{"formula": "ordered SnSe0.5S1.5", "sg": "#2", "xc": "r2SCAN+SOC", "hole-band spin splitting [meV]": 0.00, "valence-band spin-splitting constant [eV Å]": 0.00, "spin-orbit-induced spin splitting in the conduction band [meV]": 0.00, "SOC-induced spin-splitting parameter α (conduction band) [eV Å]": 0.00}
{"formula": "LaCuSnS3", "sg": "Pnma", "xc": "r2SCAN+SOC", "hole-band spin splitting [meV]": 0.00, "valence-band spin-splitting constant [eV Å]": 0.00, "spin-orbit-induced spin splitting in the conduction band [meV]": 0.00, "SOC-induced spin-splitting parameter α (conduction band) [eV Å]": 0.00}
{"formula": "RbUO2(AsO4)", "sg": "C2/c", "xc": "r2SCAN+SOC", "hole-band spin splitting [meV]": 0.00, "valence-band spin-splitting constant [eV Å]": 0.00, "spin-orbit-induced spin splitting in the conduction band [meV]": 0.00, "SOC-induced spin-splitting parameter α (conduction band) [eV Å]": 0.00}
{"formula": "LaSc(PO4)2", "sg": "P-3m1", "xc": "r2SCAN+SOC", "hole-band spin splitting [meV]": 0.00, "valence-band spin-splitting constant [eV Å]": 0.00, "spin-orbit-induced spin splitting in the conduction band [meV]": 0.00, "SOC-induced spin-splitting parameter α (conduction band) [eV Å]": 0.00}
{"formula": "BaGa2As2O7", "sg": "#155", "xc": "r2SCAN+SOC", "hole-band spin splitting [meV]": 0.00, "spin-orbit-induced spin splitting in the conduction band [meV]": 8}
{"formula": "Ba3CeMgS6", "sg": "#167", "xc": "r2SCAN+SOC", "hole-band spin splitting [meV]": 0.00, "valence-band spin-splitting constant [eV Å]": 0.00, "spin-orbit-induced spin splitting in the conduction band [meV]": 0.00, "SOC-induced spin-splitting parameter α (conduction band) [eV Å]": 0.00}
{"formula": "Li2InAlF6", "sg": "#44", "xc": "r2SCAN+SOC", "hole-band spin splitting [meV]": 0.00, "spin-orbit-induced spin splitting in the conduction band [meV]": 0.00, "SOC-induced spin-splitting parameter α (conduction band) [eV Å]": 0.10}
{"formula": "CsRbAl2F8", "sg": "#148", "xc": "r2SCAN+SOC", "hole-band spin splitting [meV]": 0.00, "valence-band spin-splitting constant [eV Å]": 0.00, "spin-orbit-induced spin splitting in the conduction band [meV]": 0.00, "SOC-induced spin-splitting parameter α (conduction band) [eV Å]": 0.00}
{"formula": "C10H12F2O2S", "sg": "#4", "xc": "r2SCAN+SOC", "hole-band spin splitting [meV]": 0.00, "spin-orbit-induced spin splitting in the conduction band [meV]": 0.00}
{"formula": "BaSr2Y6O12", "sg": "#174", "xc": "r2SCAN+SOC", "hole-band spin splitting [meV]": 0.00, "spin-orbit-induced spin splitting in the conduction band [meV]": 0.00}
{"formula": "TlCo3O6", "sg": "C2/m", "xc": "r2SCAN+SOC", "hole-band spin splitting [meV]": 0.00, "valence-band spin-splitting constant [eV Å]": 0.00, "spin-orbit-induced spin splitting in the conduction band [meV]": 0.00, "SOC-induced spin-splitting parameter α (conduction band) [eV Å]": 0.00}
{"formula": "barium pyroborate", "sg": "#71", "xc": "r2SCAN+SOC", "hole-band spin splitting [meV]": 0.00, "valence-band spin-splitting constant [eV Å]": 0.00, "spin-orbit-induced spin splitting in the conduction band [meV]": 0.00, "SOC-induced spin-splitting parameter α (conduction band) [eV Å]": 0.00}
{"formula": "K2(N3)I", "sg": "#127", "xc": "r2SCAN+SOC", "hole-band spin splitting [meV]": 0.00, "valence-band spin-splitting constant [eV Å]": 0.00, "spin-orbit-induced spin splitting in the conduction band [meV]": 0.00, "SOC-induced spin-splitting parameter α (conduction band) [eV Å]": 0.00}
{"formula": "cesium strontium bromide", "sg": "#62", "xc": "r2SCAN+SOC", "hole-band spin splitting [meV]": 0.00, "valence-band spin-splitting constant [eV Å]": 0.00, "spin-orbit-induced spin splitting in the conduction band [meV]": 0.00, "SOC-induced spin-splitting parameter α (conduction band) [eV Å]": 0.00}
{"formula": "hexagonal Na3Sb", "sg": "P63/mmc", "xc": "r2SCAN+SOC", "hole-band spin splitting [meV]": 0.00, "valence-band spin-splitting constant [eV Å]": 0.00, "spin-orbit-induced spin splitting in the conduction band [meV]": 0.00, "SOC-induced spin-splitting parameter α (conduction band) [eV Å]": 0.00}
{"formula": "LiCaBrCl2", "sg": "P21/m", "xc": "r2SCAN+SOC", "hole-band spin splitting [meV]": 0.00, "valence-band spin-splitting constant [eV Å]": 0.00, "spin-orbit-induced spin splitting in the conduction band [meV]": 0.00, "SOC-induced spin-splitting parameter α (conduction band) [eV Å]": 0.00}
{"formula": "In3O2F5", "sg": "#62", "xc": "r2SCAN+SOC", "hole-band spin splitting [meV]": 0.00, "valence-band spin-splitting constant [eV Å]": 0.00, "spin-orbit-induced spin splitting in the conduction band [meV]": 0.00, "SOC-induced spin-splitting parameter α (conduction band) [eV Å]": 0.00}
{"formula": "SrHfSi2O7", "sg": "#5", "xc": "r2SCAN+SOC", "hole-band spin splitting [meV]": 0.00, "spin-orbit-induced spin splitting in the conduction band [meV]": 0.00}
{"formula": "BaAg2Cl8", "sg": "#97", "xc": "r2SCAN+SOC", "hole-band spin splitting [meV]": 0.00, "spin-orbit-induced spin splitting in the conduction band [meV]": 0.00}
{"formula": "ordered In0.125Ga0.875Sb", "sg": "#216", "xc": "r2SCAN+SOC", "hole-band spin splitting [meV]": 0.00, "spin-orbit-induced spin splitting in the conduction band [meV]": 0.00}
{"formula": "Sc2MoO6", "sg": "#136", "xc": "r2SCAN+SOC", "hole-band spin splitting [meV]": 0.00, "valence-band spin-splitting constant [eV Å]": 0.00, "spin-orbit-induced spin splitting in the conduction band [meV]": 0.00, "SOC-induced spin-splitting parameter α (conduction band) [eV Å]": 0.00}
{"formula": "K3PaO4", "sg": "Cmmm", "xc": "r2SCAN+SOC", "hole-band spin splitting [meV]": 0.00, "valence-band spin-splitting constant [eV Å]": 0.00, "spin-orbit-induced spin splitting in the conduction band [meV]": 0.00, "SOC-induced spin-splitting parameter α (conduction band) [eV Å]": 0.00}
{"formula": "K3BSe3", "sg": "#15", "xc": "r2SCAN+SOC", "hole-band spin splitting [meV]": 0.00, "valence-band spin-splitting constant [eV Å]": 0.00, "spin-orbit-induced spin splitting in the conduction band [meV]": 0.00, "SOC-induced spin-splitting parameter α (conduction band) [eV Å]": 0.00}
{"formula": "Tl3HgZn2F9", "sg": "P-3m1", "xc": "r2SCAN+SOC", "hole-band spin splitting [meV]": 0.00, "valence-band spin-splitting constant [eV Å]": 0.00, "spin-orbit-induced spin splitting in the conduction band [meV]": 0.00, "SOC-induced spin-splitting parameter α (conduction band) [eV Å]": 0.00}